Relaxed structures from a DFT study of interstitial Ta in GaAl3P4 (P-43m)

They can include metastable forms and reference structures, such as a clean host or a free molecule. Learned potentials proposed many of the starting structures, and made any amorphous part.

A periodic cell (Al18Ga6P24Ta, charge +3, atomic moments summing to 1.2 μB), relaxed in r2SCAN with forces of up to 0.12 eV/Å left:
49
Lattice="-5.4726 -5.4726 5.4726 -5.4726 5.4726 5.4726 -5.4726 0 -10.9453" pbc="T T T"
P -6.827 -1.363 -9.554
P -6.839 1.367 -6.839
Al -8.373 -2.55 -5.578
Ga -5.467 0.037 -5.47
Al -8.247 2.725 -5.501
P -9.521 -4.128 -4.115
P -12.308 -1.361 -4.102
P -6.837 -1.381 -4.107
P -9.599 1.365 -4.105
Al -10.97 -2.759 -2.77
Al -8.207 0.037 -2.754
Al -2.687 0.042 -2.733
Al -10.967 2.727 -2.739
Al -5.444 2.724 -2.702
Al -5.359 -2.535 -2.578
P -9.482 -1.47 -1.473
P -6.855 1.367 -1.362
P -4.012 -1.268 -1.276
P -12.353 1.351 -1.32
P -9.653 4.029 -1.286
Ga -10.818 -0.235 -0.159
Al -8.18 -2.762 0.009
Ga -5.481 0.042 0.036
Al -8.193 2.736 0.026
P -6.852 -1.365 1.344
Ta -12.273 1.355 1.34
P -9.566 -4.106 1.372
P -12.317 -1.39 1.371
P -9.633 1.352 1.381
P -4.104 1.4 1.369
P -6.849 4.116 1.369
Al -5.496 -2.746 2.706
Al -2.728 0.039 2.702
Al -5.487 2.734 2.726
Al -8.215 -0.044 2.755
Al -13.795 -0.171 2.855
P -4.189 -1.272 4.014
P -6.805 -4.085 4.129
P -9.558 -1.396 4.107
P -12.277 1.347 4.051
P -6.879 1.387 4.078
P -4.12 4.078 4.096
Ga -5.47 5.422 5.441
Al -8.195 -2.739 5.482
Ga -10.893 -0.058 5.478
Ga -5.529 0.035 5.466
Al -8.183 2.726 5.503
P -9.577 1.371 6.839
Al -8.253 -0.047 8.203

A periodic cell (Al18Ga6P24Ta, charge +1, atomic moments summing to 1.2 μB), relaxed in r2SCAN with forces of up to 0.13 eV/Å left:
49
Lattice="-5.4726 -5.4726 5.4726 -5.4726 5.4726 5.4726 -5.4726 0 -10.9453" pbc="T T T"
P -6.823 -1.35 -9.565
P -6.839 1.365 -6.834
Al -8.34 -2.616 -5.63
Al -8.237 2.721 -5.485
Ga -5.492 -0.002 -5.445
P -9.524 -4.113 -4.121
P -12.314 -1.375 -4.1
P -6.847 -1.432 -4.099
P -9.591 1.355 -4.102
P -4.098 1.362 -4.103
Al -10.951 -2.769 -2.764
Al -8.199 0 -2.753
Al -2.697 0.03 -2.74
Al -10.959 2.73 -2.741
Al -5.457 2.719 -2.711
Al -5.313 -2.618 -2.614
P -9.527 -1.438 -1.428
P -12.398 1.416 -1.406
P -6.85 1.36 -1.362
P -4.04 -1.27 -1.288
P -9.642 4.048 -1.296
Ga -10.856 -0.169 -0.107
Al -8.187 -2.773 -0.009
Ga -16.395 -0.018 -0.018
Ga -5.492 0.033 0.039
Al -8.194 2.734 0.02
Ta -12.259 1.317 1.308
P -12.371 -1.444 1.427
P -6.864 -1.371 1.353
P -9.548 1.412 1.431
P -4.106 1.396 1.372
P -6.835 4.116 1.365
Al -5.492 -2.737 2.707
Al -2.726 0.033 2.713
Al -5.478 2.744 2.737
Al -13.774 -0.162 2.836
Al -8.212 -0.016 2.759
P -4.188 -1.272 4.034
P -6.812 -4.09 4.113
P -9.564 -1.388 4.103
P -12.28 1.356 4.052
P -6.863 1.393 4.102
P -4.106 4.089 4.098
Al -8.201 -2.738 5.471
Ga -10.917 -0.024 5.456
Ga -5.523 0.034 5.484
Al -8.189 2.748 5.498
P -9.581 1.378 6.828
Al -8.242 -0.021 8.197

A periodic cell (Al18Ga6P24Ta, charge -1), relaxed in r2SCAN with forces of up to 0.11 eV/Å left:
49
Lattice="-5.4726 -5.4726 5.4726 -5.4726 5.4726 5.4726 -5.4726 0 -10.9453" pbc="T T T"
P -6.837 -1.362 -9.573
Al -8.196 0.019 -8.217
P -6.843 1.378 -6.842
Al -8.305 -2.668 -5.589
Al -8.217 2.743 -5.469
Ga -5.495 -0.006 -5.447
P -9.549 -4.118 -4.114
P -6.837 -1.416 -4.11
P -9.58 1.365 -4.098
Al -10.943 -2.771 -2.769
Al -8.171 -0.008 -2.774
Al -2.718 0.018 -2.751
Al -10.964 2.724 -2.734
Al -5.356 -2.669 -2.645
P -9.523 -1.421 -1.435
P -12.406 1.42 -1.43
P -6.844 1.368 -1.366
P -4.067 -1.297 -1.314
P -9.621 4.063 -1.313
Ga -10.829 -0.098 -0.134
Al -8.183 -2.77 -0.017
Ga -16.399 -0.001 -0.002
Ga -5.497 0.022 0.031
Al -8.203 2.723 0.027
Ta -12.264 1.296 1.311
P -9.567 -4.097 1.368
P -12.351 -1.414 1.405
P -6.861 -1.375 1.371
P -9.527 1.415 1.446
P -4.106 1.384 1.377
P -6.833 4.1 1.376
Al -10.945 -2.731 2.739
Al -5.485 -2.738 2.714
Al -13.763 -0.109 2.822
Al -8.215 0.002 2.761
Al -5.479 2.733 2.752
P -6.828 -4.099 4.096
P -9.569 -1.385 4.107
P -4.163 -1.302 4.065
P -12.287 1.359 4.075
P -6.853 1.379 4.128
P -4.109 4.094 4.101
Al -8.207 -2.745 5.466
Ga -10.946 -0.013 5.453
Ga -5.505 0.019 5.503
Al -8.206 2.742 5.496
P -6.857 -1.382 6.848
P -9.591 1.367 6.827
Al -8.238 -0.003 8.204

A periodic cell (Al18Ga6P24Ta, charge +5), relaxed in r2SCAN with forces of up to 0.26 eV/Å left:
49
Lattice="-5.4726 -5.4726 5.4726 -5.4726 5.4726 5.4726 -5.4726 0 -10.9453" pbc="T T T"
P -6.868 -1.35 -9.545
P -6.92 1.349 -6.815
Al -8.239 -2.721 -5.69
Ga -5.359 0.151 -5.594
Al -8.264 2.755 -5.474
P -9.58 -4.093 -4.081
P -6.86 -1.363 -4.09
P -9.63 1.399 -4.128
P -4.139 1.353 -4.039
Al -10.97 2.756 -2.759
Al -11.196 -2.72 -2.744
Ta -8.22 -2.717 -2.728
Al -2.723 0.003 -2.701
Al -8.224 0.244 -2.724
Al -5.478 2.756 -2.688
P -6.868 -4.09 -1.365
P -9.584 -1.369 -1.361
P -12.308 1.351 -1.41
P -4.079 -1.329 -1.311
P -6.82 1.399 -1.319
P -9.615 4.059 -1.327
Ga -5.466 0.014 0.029
Al -8.183 2.756 0.029
Ga -11.079 0.143 0.137
Al -8.206 -2.72 0.241
P -12.3 -1.416 1.35
P -6.814 -1.326 1.413
P -9.526 1.348 1.368
P -4.131 1.389 1.372
P -6.864 4.119 1.399
Al -5.486 -2.742 2.748
Al -13.693 -0.205 2.747
Al -2.793 0.011 2.706
Al -5.487 2.726 2.747
Al -8.181 0.01 2.792
Al -10.723 2.753 2.765
P -6.863 -4.065 4.114
P -9.575 -1.354 4.098
P -4.159 -1.326 4.084
P -6.845 1.391 4.123
Ga -5.645 5.335 5.327
Al -8.249 -2.744 5.485
Ga -5.51 0.016 5.464
Al -8.195 2.731 5.486
Ga -10.798 -0.137 5.641
P -6.896 -1.326 6.807
P -9.582 1.408 6.855
Al -8.253 0.003 8.198
P -9.582 -1.358 9.57

A periodic cell (Al18Ga6P24Ta, atomic moments summing to 0.6 μB), relaxed in r2SCAN with forces of up to 0.14 eV/Å left:
49
Lattice="-5.4726 -5.4726 5.4726 -5.4726 5.4726 5.4726 -5.4726 0 -10.9453" pbc="T T T"
P -6.837 -1.359 -9.57
P -6.835 1.376 -6.845
Al -8.292 -2.614 -5.592
Al -8.228 2.727 -5.477
Ga -5.493 0.008 -5.445
P -9.523 -4.121 -4.119
P -6.852 -1.382 -4.095
P -9.598 1.368 -4.097
Al -10.938 -2.765 -2.776
Al -8.198 0.014 -2.751
Al -5.348 -2.616 -2.664
Al -2.707 0.024 -2.743
Al -10.976 2.731 -2.732
Al -5.464 2.725 -2.72
P -9.53 -1.426 -1.425
P -12.4 1.409 -1.412
P -6.851 1.371 -1.353
P -4.058 -1.289 -1.308
P -9.642 4.055 -1.299
Ga -10.863 -0.161 -0.099
Al -8.172 -2.769 -0.022
Ga -16.392 -0.017 -0.003
Ga -5.495 0.025 0.032
Al -8.205 2.737 0.033
Ta -12.266 1.313 1.315
P -9.56 -4.098 1.364
P -12.369 -1.432 1.425
P -6.851 -1.383 1.362
P -9.539 1.405 1.433
P -4.108 1.388 1.373
P -6.834 4.108 1.373
Al -5.481 -2.744 2.715
Al -8.209 -0.014 2.748
Al -2.726 0.027 2.721
Al -5.478 2.738 2.745
Al -13.771 -0.157 2.831
P -12.281 1.35 4.046
P -6.815 -4.098 4.11
P -9.565 -1.387 4.099
P -4.168 -1.292 4.053
P -6.858 1.383 4.111
P -4.103 4.089 4.1
Al -8.206 -2.745 5.465
Ga -10.934 -0.023 5.451
Ga -5.511 0.024 5.491
Al -8.2 2.742 5.493
P -6.847 -1.385 6.839
P -9.584 1.368 6.825
Al -8.231 -0.019 8.197

A periodic cell (Al18Ga6P24Ta, charge +2, atomic moments summing to 1.8 μB), relaxed in r2SCAN with forces of up to 0.13 eV/Å left:
49
Lattice="-5.4726 -5.4726 5.4726 -5.4726 5.4726 5.4726 -5.4726 0 -10.9453" pbc="T T T"
P -6.827 -1.36 -9.556
P -6.843 1.367 -6.83
Al -8.358 -2.607 -5.609
Ga -5.484 0.014 -5.457
Al -8.238 2.738 -5.492
P -9.545 -4.124 -4.113
P -12.313 -1.368 -4.103
P -6.844 -1.408 -4.101
P -9.582 1.363 -4.106
P -4.103 1.365 -4.102
Al -10.968 -2.763 -2.761
Al -8.198 0.017 -2.755
Al -2.697 0.032 -2.74
Al -10.958 2.72 -2.745
Al -5.328 -2.608 -2.597
P -9.505 -1.451 -1.453
P -12.363 1.371 -1.37
P -6.844 1.367 -1.375
P -4.029 -1.278 -1.289
P -9.65 4.028 -1.287
Ga -10.809 -0.157 -0.148
Al -8.191 -2.764 0.005
Ga -5.485 0.035 0.03
Al -8.186 2.725 0.018
P -6.858 -1.366 1.349
Ta -12.288 1.338 1.341
P -12.332 -1.376 1.385
P -9.576 1.369 1.398
P -4.106 1.396 1.368
P -6.841 4.111 1.367
Al -5.494 -2.741 2.704
Al -2.73 0.036 2.71
Al -5.484 2.734 2.734
Al -10.923 -2.736 2.758
Al -8.208 -0.028 2.764
Al -13.809 -0.136 2.873
P -4.184 -1.28 4.026
P -6.812 -4.09 4.113
P -9.558 -1.391 4.108
P -12.287 1.351 4.072
P -6.866 1.386 4.099
P -4.117 4.086 4.094
Ga -5.467 5.439 5.445
Al -8.197 -2.743 5.474
Ga -10.905 -0.04 5.468
Ga -5.516 0.031 5.479
Al -8.187 2.737 5.502
P -9.579 1.371 6.834
Al -8.249 -0.032 8.2

A periodic cell (Al18Ga6P24Ta, charge +4, atomic moments summing to 0.5 μB), relaxed in r2SCAN with forces of up to 0.19 eV/Å left:
49
Lattice="-5.4726 -5.4726 5.4726 -5.4726 5.4726 5.4726 -5.4726 0 -10.9453" pbc="T T T"
P -6.87 -1.355 -9.544
P -6.902 1.351 -6.816
Al -8.247 -2.716 -5.65
Ga -5.372 0.114 -5.571
Al -8.262 2.748 -5.475
P -9.604 -4.108 -4.094
P -6.833 -1.342 -4.09
P -9.628 1.395 -4.121
P -4.133 1.351 -4.045
Al -10.974 2.75 -2.752
Al -11.159 -2.722 -2.745
Ta -8.214 -2.72 -2.728
Al -2.723 0.003 -2.704
Al -8.223 0.208 -2.724
Al -5.477 2.751 -2.694
P -6.859 -4.11 -1.356
P -12.325 1.363 -1.398
P -9.593 -1.369 -1.327
P -4.081 -1.338 -1.318
P -6.825 1.398 -1.324
P -9.61 4.057 -1.336
Ga -5.466 0.013 0.024
Al -8.187 2.754 0.028
Ga -11.07 0.104 0.096
Al -8.21 -2.709 0.221
P -12.304 -1.42 1.348
P -6.811 -1.327 1.414
P -9.542 1.341 1.357
P -4.124 1.392 1.372
P -6.856 4.124 1.391
Al -13.692 -0.19 2.738
Al -2.784 0.015 2.714
Al -5.486 2.734 2.746
Al -10.746 2.753 2.75
Al -5.479 -2.735 2.752
Al -8.188 0.011 2.779
P -6.865 -4.064 4.11
P -9.576 -1.354 4.096
P -4.152 -1.319 4.092
P -6.851 1.395 4.117
Ga -5.627 5.376 5.37
Al -8.243 -2.736 5.482
Ga -5.512 0.019 5.467
Al -8.2 2.732 5.49
Ga -10.825 -0.093 5.597
P -6.892 -1.329 6.817
P -9.579 1.405 6.859
Al -8.251 0.006 8.207
P -9.592 -1.351 9.581

A periodic cell (Al18Ga6P24Ta, charge +5), relaxed in r2SCAN with forces of up to 0.13 eV/Å left:
49
Lattice="-5.4726 -5.4726 5.4726 -5.4726 5.4726 5.4726 -5.4726 0 -10.9453" pbc="T T T"
P -6.822 1.289 -6.875
Al -8.22 -2.504 -5.478
Al -8.221 2.487 -5.478
Ga -5.465 -0.003 -5.441
P -9.574 -4.126 -4.102
P -6.815 -1.354 -4.074
P -9.624 1.286 -4.084
Al -10.86 2.819 -2.843
Al -8.18 0.003 -2.723
Al -2.78 -0.029 -2.749
Al -11.05 -2.655 -2.646
Al -5.364 2.612 -2.616
P -9.528 -1.414 -1.391
P -4.125 -1.369 -1.381
P -12.336 1.353 -1.378
P -6.858 1.36 -1.352
P -6.817 -4.09 -1.337
P -9.62 4.049 -1.315
Al -8.182 -2.75 0.04
Ta -13.691 -0.013 -0.006
Ga -10.699 -0.013 0.016
Ga -5.479 -0.032 -0.005
Ga -0.273 -0.008 -0.022
Al -8.183 2.718 0.022
P -9.582 -4.105 1.348
P -4.111 1.366 1.346
P -12.346 -1.392 1.368
P -6.843 -1.366 1.366
P -1.44 -1.416 1.381
P -9.548 1.384 1.413
P -6.854 4.123 1.367
Al -5.602 2.618 2.609
Al -5.498 -2.741 2.707
Al -8.187 -0.03 2.74
Al -2.79 0.002 2.71
Al -10.944 2.729 2.754
Al -13.685 -0.019 2.978
P -6.892 -4.086 4.049
P -9.588 -1.352 4.095
P -4.152 -1.356 4.063
P -6.859 1.372 4.115
P -4.1 4.081 4.1
Al -8.259 -2.755 5.438
Ga -5.508 -0.008 5.424
Al -8.261 2.723 5.423
Ga -10.957 -0.034 5.466
P -6.826 -1.423 6.777
P -9.627 1.382 6.8
Al -8.23 -0.018 7.955

A periodic cell (Al18Ga6P24Ta, charge +4, atomic moments summing to 0.5 μB), relaxed in r2SCAN with forces of up to 0.12 eV/Å left:
49
Lattice="-5.4726 -5.4726 5.4726 -5.4726 5.4726 5.4726 -5.4726 0 -10.9453" pbc="T T T"
P -9.545 -1.411 -6.864
P -6.845 1.292 -6.786
P -9.601 4.05 -6.791
Al -8.095 2.794 -5.521
Al -8.268 -2.67 -5.372
Ga -5.41 -0.003 -5.432
P -9.529 -4.174 -4.113
P -12.303 -1.405 -4.072
P -6.764 -1.415 -4.104
P -9.534 1.364 -4.1
Al -10.923 -2.966 -2.707
Ta -10.922 -0.014 -2.719
Al -7.972 -0.007 -2.706
Al -2.715 -0.014 -2.716
Al -10.922 2.933 -2.725
P -9.537 -1.403 -1.349
P -4.075 -1.364 -1.348
P -12.307 1.355 -1.343
P -6.776 1.38 -1.309
P -9.523 4.108 -1.314
Ga -5.421 -0.026 0.027
Ga -0.011 -0.006 0.002
Al -8.158 2.733 0.033
Al -8.071 -2.827 0.103
Ga -10.9 -0.014 0.237
P -9.549 -4.102 1.389
P -12.305 -1.406 1.436
P -6.811 -1.353 1.388
P -1.381 -1.356 1.356
P -9.515 1.39 1.415
P -4.088 1.365 1.405
P -6.823 4.112 1.389
Al -5.485 -2.754 2.735
Al -2.731 -0.005 2.731
Al -5.477 2.728 2.72
Al -10.889 -2.757 2.774
Al -13.648 -0.005 2.788
Al -8.188 -0.031 2.754
Al -10.892 2.724 2.794
P -6.816 -4.107 4.121
P -9.559 -1.357 4.124
P -12.278 1.358 4.108
P -6.86 1.392 4.093
Ga -5.455 0.014 5.272
Al -8.29 -2.828 5.404
Ga -10.946 -0.029 5.483
Al -8.212 2.734 5.482
P -9.596 1.38 6.823
Al -8.411 -0.003 8.23

A periodic cell (Al18Ga6P24Ta, charge +4, atomic moments summing to 0.6 μB), relaxed in r2SCAN with forces of up to 0.13 eV/Å left:
49
Lattice="-5.4726 -5.4726 5.4726 -5.4726 5.4726 5.4726 -5.4726 0 -10.9453" pbc="T T T"
Al -8.195 0.022 -8.18
P -6.854 1.37 -6.837
Ga -10.952 0.002 -5.459
Ga -5.485 0.021 -5.48
Al -8.188 2.708 -5.47
Al -8.252 -2.664 -5.446
P -9.629 -4.066 -4.14
P -6.867 -1.304 -4.119
P -9.621 1.397 -4.116
Al -5.478 -2.655 -2.801
Al -8.253 0.022 -2.76
Al -2.794 0.013 -2.758
Al -5.545 2.698 -2.775
Al -10.99 -2.755 -2.716
Al -10.921 2.8 -2.742
Al -13.528 0.17 -2.561
P -6.976 -3.954 -1.506
P -4.121 -1.354 -1.37
P -9.641 -1.324 -1.411
P -6.879 1.371 -1.394
P -9.566 4.15 -1.355
P -12.242 1.506 -1.27
Ga -5.54 0.017 -0.059
Al -8.238 2.708 -0.054
Al -8.29 -2.662 -0.015
Ga -10.938 0.01 0.017
Ga -0.023 0.016 0.012
P -9.584 -4.081 1.349
P -6.856 -1.358 1.347
P -4.124 1.399 1.35
P -6.78 4.11 1.34
P -1.389 -1.35 1.367
P -12.337 -1.335 1.356
P -9.578 1.399 1.383
Al -5.494 -2.689 2.725
Al -13.747 0.01 2.68
Al -8.234 0.002 2.696
Al -5.543 2.512 2.928
P -6.788 -4.17 4.003
P -9.631 -1.371 4.12
P -4.138 -1.345 4.088
P -6.964 1.292 4.192
Ga -11.115 0.238 5.222
Al -8.133 -2.897 5.319
Al -8.23 2.788 5.477
P -6.966 -1.367 6.845
Ta -9.701 -1.318 6.819
P -9.595 1.342 6.842
P -9.569 -1.355 9.518

A periodic cell (Al18Ga6P24Ta, charge +5), relaxed in r2SCAN with forces of up to 0.14 eV/Å left:
49
Lattice="-5.4726 -5.4726 5.4726 -5.4726 5.4726 5.4726 -5.4726 0 -10.9453" pbc="T T T"
P -9.553 -1.385 -6.828
P -6.847 1.363 -6.833
Al -8.199 -2.979 -5.46
Ta -8.197 -0.002 -5.464
Al -8.203 2.977 -5.46
Ga -5.203 -0.007 -5.443
P -9.602 -4.174 -4.062
P -6.852 -1.383 -4.089
P -9.556 1.354 -4.088
Al -10.843 -2.646 -2.821
Al -2.694 -0.021 -2.717
Al -11.03 2.823 -2.628
Al -8.193 -0.011 -2.476
P -4.093 -1.343 -1.359
P -12.272 1.295 -1.383
P -9.506 4.062 -1.374
P -6.839 -4.101 -1.339
P -9.598 -1.416 -1.296
P -6.796 1.39 -1.321
Al -8.163 -2.748 0.04
Ga -5.465 -0.027 0.009
Ga -10.917 0.001 0.053
Al -8.16 2.729 0.058
P -4.132 1.387 1.343
P -9.53 -4.081 1.429
P -12.269 -1.348 1.419
P -6.834 -1.343 1.385
P -9.563 1.376 1.366
P -6.822 4.114 1.385
Al -2.736 -0.012 2.501
Al -5.584 -2.852 2.623
Al -8.232 -0.02 2.741
Al -5.478 2.736 2.723
Al -10.924 -2.736 2.771
Al -13.633 0.009 2.769
Al -10.817 2.623 2.872
P -6.838 -4.096 4.133
P -9.576 -1.362 4.11
P -6.871 1.393 4.067
Ga -5.483 -5.47 5.446
Al -8.239 -2.742 5.442
Ga -10.938 -0.025 5.479
Ga -5.724 -0.008 5.462
Al -8.239 2.723 5.457
P -9.566 1.367 6.834
P -6.804 4.056 6.793
P -6.893 -1.408 6.874
Al -8.241 0.01 8.203
P -9.608 -1.348 9.551

A periodic cell (Al18Ga6P24Ta, charge +4, atomic moments summing to 0.5 μB), relaxed in r2SCAN with forces of up to 0.18 eV/Å left:
49
Lattice="-5.4726 -5.4726 5.4726 -5.4726 5.4726 5.4726 -5.4726 0 -10.9453" pbc="T T T"
P -6.898 1.381 -6.838
Al -8.274 -2.691 -5.49
Ga -5.523 -0.194 -5.467
Al -8.462 2.785 -5.478
P -9.607 -4.097 -4.137
P -6.912 -1.392 -4.062
P -9.669 1.373 -4.082
P -4.146 1.378 -4.1
Al -11.006 -2.685 -2.939
Al -8.171 0.119 -2.808
Al -11.024 2.781 -2.753
Al -5.479 -2.689 -2.703
Al -2.677 -0.02 -2.63
Al -5.517 2.805 -2.512
P -9.597 -1.342 -1.389
P -4.141 -1.317 -1.355
P -12.392 1.425 -1.39
P -9.598 4.081 -1.389
P -6.902 1.376 -1.312
Ta -10.979 -2.705 0.006
Al -8.026 -2.67 0.013
Ga -5.471 0.035 0.025
Ga -0.072 0.026 -0.011
Ga -10.994 0.244 0.01
Al -8.237 2.782 0.037
P -12.381 -1.341 1.41
P -6.836 -1.291 1.416
P -1.412 -1.321 1.365
P -9.591 1.423 1.407
P -4.158 1.445 1.371
P -6.886 4.162 1.367
Al -2.883 -0.032 2.64
Al -5.546 2.771 2.736
Al -5.488 -2.702 2.754
Al -8.23 0.047 2.762
Al -13.808 0.124 2.834
P -6.868 -4.034 4.123
P -9.585 -1.289 4.146
P -4.148 -1.312 4.125
P -12.301 1.374 4.103
P -6.891 1.426 4.111
Ga -5.549 0.038 5.439
Al -8.253 -2.708 5.477
Ga -10.951 0.042 5.531
Al -8.254 2.768 5.481
P -6.924 -1.293 6.816
P -9.612 1.427 6.858
Al -8.275 0.045 8.201
P -9.658 -1.304 9.545

A periodic cell (Al18Ga6P24Ta, charge +4, atomic moments summing to 0.6 μB), relaxed in r2SCAN with forces of up to 0.11 eV/Å left:
49
Lattice="-5.4726 -5.4726 5.4726 -5.4726 5.4726 5.4726 -5.4726 0 -10.9453" pbc="T T T"
P -9.61 4.082 -6.798
P -6.971 1.263 -6.716
Al -8.141 -2.957 -5.57
Ga -5.495 -0.032 -5.42
Al -8.246 2.748 -5.427
P -9.618 -4.112 -4.079
P -12.278 -1.399 -4.097
P -6.979 -1.403 -4.054
Ta -9.677 -1.344 -4.102
P -9.609 1.297 -4.067
P -4.168 1.362 -4.075
Al -5.53 -2.793 -2.673
Al -2.798 -0.014 -2.72
Al -10.982 2.744 -2.712
Al -11.059 -2.969 -2.539
Al -8.071 0.132 -2.499
P -9.58 -1.399 -1.392
P -4.184 -1.359 -1.367
P -12.271 1.262 -1.43
P -6.873 -4.14 -1.327
P -9.629 4.085 -1.34
P -6.78 1.473 -1.221
Al -8.203 -2.803 0.046
Ga -10.983 -0.034 0.047
Ga -0.086 -0.022 -0.017
Ga -5.478 -0.027 0.066
Al -8.268 2.771 0.073
P -12.353 -1.388 1.409
P -6.881 -1.373 1.4
P -1.405 -1.393 1.392
P -9.651 1.367 1.369
P -4.118 1.361 1.43
P -6.882 4.13 1.399
Al -5.562 -2.809 2.745
Al -8.295 -0.026 2.72
Al -2.778 -0.034 2.748
Al -5.492 2.778 2.717
Al -10.937 -2.707 2.772
Al -13.691 -0.018 2.808
P -6.998 1.485 4.006
P -6.899 -4.14 4.122
P -9.585 -1.357 4.162
P -4.18 -1.404 4.178
Ga -5.697 0.19 5.28
Al -8.256 -2.801 5.463
Ga -10.977 -0.013 5.509
Al -8.31 2.773 5.503
P -9.603 1.355 6.869
Al -8.28 -0.028 8.226

A periodic cell (Al18Ga6P24Ta, charge +4, atomic moments summing to 0.6 μB), relaxed in r2SCAN with forces of up to 0.13 eV/Å left:
49
Lattice="-5.4726 -5.4726 5.4726 -5.4726 5.4726 5.4726 -5.4726 0 -10.9453" pbc="T T T"
P -6.809 -1.349 -9.552
P -6.836 1.357 -6.834
Al -8.394 -2.545 -5.646
Ga -5.476 0.017 -5.466
Al -8.25 2.721 -5.514
P -9.477 -4.116 -4.125
P -12.3 -1.36 -4.103
P -6.844 -1.437 -4.106
P -9.586 1.356 -4.113
P -4.112 1.354 -4.097
Al -10.974 -2.767 -2.766
Al -8.206 0.026 -2.755
Al -10.951 2.726 -2.754
Al -2.686 0.047 -2.734
Al -5.441 2.721 -2.691
Al -5.339 -2.549 -2.52
P -9.481 -1.479 -1.477
P -6.854 1.357 -1.369
P -4.002 -1.245 -1.257
P -12.36 1.364 -1.321
P -9.657 4.017 -1.28
Ga -10.826 -0.241 -0.173
Al -8.199 -2.765 0.023
Ga -5.488 0.051 0.047
Al -8.184 2.728 0.017
P -6.87 -1.353 1.339
Ta -12.271 1.351 1.336
P -12.32 -1.382 1.372
P -9.66 1.358 1.396
P -4.106 1.411 1.368
P -6.857 4.116 1.368
Al -5.506 -2.741 2.696
Al -2.72 0.051 2.689
Al -5.492 2.738 2.725
Al -8.21 -0.042 2.778
Al -13.777 -0.182 2.888
P -4.211 -1.242 3.985
P -6.8 -4.08 4.126
P -9.561 -1.397 4.111
P -12.275 1.351 4.057
P -6.882 1.399 4.083
P -4.116 4.078 4.092
Ga -5.464 5.425 5.425
Al -8.188 -2.739 5.482
Ga -10.881 -0.063 5.49
Ga -5.535 0.044 5.467
Al -8.178 2.737 5.51
P -9.575 1.378 6.84
Al -8.259 -0.051 8.195

A periodic cell (Al36Ga12P48Ta, charge +3, atomic moments summing to 1.2 μB), relaxed in r2SCAN:
97
Lattice="5.4726 10.9453 5.4726 5.4726 5.4726 -10.9453 -5.4726 10.9453 -5.4726" pbc="T T T"
Al 2.585 16.292 -13.533
P 4.077 12.324 -12.32
P 4.09 23.255 -12.32
P 1.28 14.958 -12.227
Ga 5.441 10.978 -10.932
Al 2.738 13.649 -10.898
Ga -0.027 16.43 -10.903
Al 2.711 19.177 -10.941
Ga 5.442 21.929 -10.907
P 4.112 9.558 -9.598
P 1.347 12.294 -9.554
P 6.835 12.307 -9.57
P -1.392 15.038 -9.567
P 4.1 15.047 -9.575
P 1.372 17.79 -9.577
P 6.831 17.78 -9.57
P 4.102 20.512 -9.579
P 6.845 23.27 -9.557
Al 5.471 8.228 -8.186
Al 8.18 10.943 -8.185
Al 2.785 10.964 -8.247
Al 0.005 13.701 -8.205
Al 5.469 13.681 -8.197
Al 2.747 16.429 -8.211
Al 8.2 16.398 -8.206
Al 5.465 19.147 -8.202
Al 2.716 21.87 -8.213
Al 8.2 21.872 -8.206
Al 5.423 24.59 -8.218
P 1.487 9.449 -6.966
P 4.116 6.813 -6.861
P 1.369 15.053 -6.852
P 6.826 9.584 -6.831
P -1.374 12.299 -6.785
P 4.087 12.317 -6.827
P 6.836 15.038 -6.846
P 4.097 17.788 -6.838
P 9.565 17.78 -6.839
P 1.361 20.514 -6.836
P 6.831 20.521 -6.842
P 4.079 23.234 -6.844
Ga 0.17 10.71 -5.664
Al -2.915 13.854 -5.561
Al 2.791 8.16 -5.452
Ga 5.46 10.957 -5.454
Al 2.729 13.708 -5.483
Al 8.194 13.675 -5.475
Ga 0.028 16.432 -5.506
Ga 5.464 16.4 -5.492
Al 8.189 19.143 -5.482
Al 2.726 19.151 -5.475
Ga 5.461 21.882 -5.478
P 1.355 6.856 -4.117
P -1.365 9.603 -4.112
P 4.092 9.581 -4.097
P -4.069 12.307 -4.101
Ta -1.321 12.286 -4.144
P 1.3 12.298 -4.112
P 6.837 12.311 -4.102
P -1.369 15.019 -4.109
P 4.097 15.042 -4.099
P 9.572 15.045 -4.108
P 1.361 17.781 -4.104
P 6.84 17.756 -4.124
P 4.095 20.525 -4.1
Al 2.745 5.507 -2.764
Al 2.765 16.448 -2.754
Al -0.021 19.138 -2.75
Al 5.445 19.099 -2.798
Al 0.018 8.198 -2.706
Al 5.475 8.215 -2.729
Al 2.727 10.916 -2.707
Al 5.47 13.673 -2.736
Al 8.193 16.395 -2.74
Al 2.703 21.859 -2.74
Al 0.083 13.865 -2.554
P 1.278 4.179 -1.465
P 4.1 6.84 -1.37
P 1.367 9.56 -1.352
P -1.376 12.31 -1.409
P 4.094 12.309 -1.375
P 6.832 15.039 -1.365
P 4.11 17.801 -1.359
P 1.347 20.507 -1.377
P 1.459 15.134 -1.276
Al 2.743 8.192 0.017
Ga 0.024 10.911 0.021
Ga 5.465 10.925 -0.001
Al 2.761 13.646 0.034
Al 8.199 13.666 -0.007
Ga 5.472 16.405 -0.005
Al 2.701 19.144 -0.024
P 4.094 9.57 1.369
P 6.839 12.307 1.369
P 4.101 15.049 1.367
Al 5.433 13.644 2.704
Ga 5.448 10.91 5.444
